First-principles data

Within r²SCAN, scandium manganese carbide (Sc₂MnC₂) (space group C2/m) is found to have a unit-cell parameter a of 10.33 Å, a unit-cell parameter b of 4.682 Å, a lattice constant c of 6.231 Å, a ρ_calc of 4.259 g/cm^3, a mean distance to the closest neighbouring atom of 1.989 Å and a conventional unit cell angle β of 119.1 deg. Within HSEsol, a (010)-oriented surface of Ta-Ni-Ga compound TaNi₄Ga (space group C2/m) (7.8 Å slab) is found to have a workfunction of 4.69 eV. Er incorporated on the Si sublattice in α-quartz SiO₂ (1 out of 9) was studied in GGA-PBEsol, where its substitution energy E_sub equals 1.98 eV. A neutral In vacancy (site 1 of 2) in Au2In2BiSb (space group P-4m2) (24-atom cell) was studied in LDA, where its electronic density of states near the Fermi level (within about 0.4 eV) equals 0.404 states/eV per atom. As incorporated on the Se sublattice (next to 3 Cu and 1 Hf) in HfCu₂Se₂Te (space group P1̄) (1 out of 8) was studied in HSE (remark: doubtful: it includes the strain energy of another functional's geometry), where its substitution energy E_sub equals 2.05 eV. Within HSE, barium copper oxide (Ba₃Cu₂O₅) (space group Immm) (remark: doubtful: it includes the strain energy of another functional's geometry) is found to have a formation enthalpy of -1.78 eV per atom. Within GGA-PBEsol, a slab model of the (110) surface of Pt-Cu compound Pt₃Cu (around 10 Å thick, {100} surface in the parent cubic setting, substitutional Ni on the outermost Pt sites) is found to have an electronic density of states near the Fermi level (within about 0.2 eV) of 1.528 states/eV per atom, a spin polarisation near the Fermi level of -48.12 % and a highest spin magnetic moment among all atomic sites of 0.838 μ_B. Within OFR2, Cd substituting for Mg in CaMgSn (space group Pnma) (12.5% Cd) is found to have an electronic density of states near the Fermi level (within about 0.4 eV) of 0.150 states/eV per atom. A neutral Mn-on-Al antisite in Al2MnWO8 (space group Cmmm) (48-atom cell) was studied in PBEsol+DMFT, where its largest paramagnetic-state d-shell local moment at long times equals 3.747 μ_B and its largest instantaneous d-shell moment m_inst equals 3.863 μ_B. A (100)-oriented surface of cerium cobalt antimonide (CeCoSb₂) (space group P4/nmm) (4.3 Å slab) was studied in r²SCAN (remark: doubtful: it includes the strain energy of another functional's geometry), where its surface energy equals 0.85 J/m2. Within r²SCAN, a neutral Sr interstitial in Sr4Bi2Sb (space group I-42d) (28-atom cell) is found to have an electronic density of states near the Fermi level (within about 0.4 eV) of 0.523 states/eV per atom. Within HSEsol, a (101̄0)-oriented surface of La-Rh-Cu-In compound La₃Rh₂CuIn₃ (space group P6̄2m) (13.0 Å slab) (remark: doubtful) is found to have a workfunction of 2.68 eV. Within HSE, the (010) surface of CaCuIn2 (space group Cmcm) (5.3 Å film) (remark: doubtful: the average over energy may be far from the value at the Fermi level itself, and can even change the other way) is found to have an electronic density of states near the Fermi level (within about 0.2 eV) of 0.439 states/eV per atom. Ti substituting for Cr in Ca2CrTaO6 (space group C2/m) (1 in 4) was studied in N12 (remark: not the ground state), where its highest spin magnetic moment among all atomic sites equals 2.591 μ_B. hafnium nickel gallium antimonide (Hf₂Ni₂GaSb) (space group I4̄2d) was studied in mBJ, where its computed E_gap equals 0.41 eV. Within GGA-PBEsol, a (110)-oriented surface of Mg-Zr-Pd compound MgZrPd₂ (space group P4/mmm) (4.5 Å slab) is found to have an electronic density of states near the Fermi level (within about 0.2 eV) of 0.588 states/eV per atom. Au incorporated on the Ru sublattice in Mo-Ru-Ni compound MoRu₂Ni (space group P4/mmm) (1 out of 16) was studied in r2SCAN+rVV10, where its electronic density of states near the Fermi level (within about 0.4 eV) equals 0.769 states/eV per atom. Within r²SCAN, La₃CSb (space group P6₃/mmc) is found to have an electronic density of states near the Fermi level (within about 0.4 eV) of 0.803 states/eV per atom. Within r²SCAN, Ni5Pd3Cu4Sn4 (space group Pmmm) is found to have a ρ_calc of 10.01 g/cm^3, a mean distance to the closest neighbouring atom of 2.662 Å, a unit-cell parameter a of 3.776 Å, a unit-cell parameter b of 7.639 Å, a lattice constant c of 7.719 Å and an average bond length from Pd to its 12 closest atoms of 2.710 Å. Within r2SCAN+rVV10, a (112̄0)-oriented surface of magnesium scandium sulfide (MgScS₂) (space group R3̄m) (3.6 Å slab) is found to have a surface energy of 1.08 J/m2. Ga₆PAs₅ (space group C2) was studied in PET-OMat-S (machine-learned potential), where its formation enthalpy equals -0.34 eV per atom. the Cs-Rb-Tl-Bi compound CsRbTlBi (space group Imm2) was studied in HISS (remark: doubtful: the gap is so narrow that the bands may be inverted), where its average electron effective mass equals 0.56 m_e. Within BEEF-vdW, the (110) surface of Ge4C (space group C2/m) (3.6 Å film) is found to have an electronic density of states near the Fermi level (within about 0.2 eV) of 0.225 states/eV per atom. A neutral H interstitial defect in Pd-Au-In compound PdAu₁₄In (space group Amm2) (32-atom supercell, referenced to the pure elements) was studied in r²SCAN, where its formation enthalpy equals 0.65 eV.